Simulation summary

At the PET-OMat-S (machine-learned potential) level, tetragonal YPd2Ge2 (#139) (+1% uniaxial deformation along [100], cell otherwise fixed) (remark: without LO-TO splitting) shows a highest-frequency Γ mode without LO–TO splitting of 250 cm-1. According to PET-OMAD-S+D3(BJ) (machine-learned potential), tetragonal Zn2Hg3Te5 (#119) has a volume per atom of 30.7 Å^3/atom. At the r2SCAN meta-GGA level, tetragonal Mg4ZnS5 (#87) shows a softest optical mode frequency at q = 0 (negative if unstable) of 38.94 cm-1, a direction-averaged optical dielectric constant of 5.502, an isotropically averaged refractive index n(λ → ∞) of 2.346 and a Δn (n_e − n_o) of 0.020. According to DFT (PBEsol), orthorhombic BaYCuSe3 (#63) has a volume per atom of 24.8 Å^3/atom. According to r2SCAN meta-GGA, rhombohedral RbCsBr2 (#166) has a softest optical mode frequency at q = 0 (negative if unstable) of 53.96 cm-1, a direction-averaged optical dielectric constant of 2.434, an isotropically averaged refractive index n(λ → ∞) of 1.560 and a Δn (n_e − n_o) of 0.003. At the DFT (PBEsol) level, rhombohedral AgPbSeI (#160) shows a K_0 of 47 GPa. According to MACE-MPA-0 (machine-learned potential), monoclinic Rb2TlInO4 (#10) (biaxially strained by +1% in the (010) plane) has a volume per atom of 17.1 Å^3/atom. At the TASK level, tetragonal CrPd4 (#87) (remark: not the ground state) shows a magnetization M of 0.73 Bohr magnetons per atom.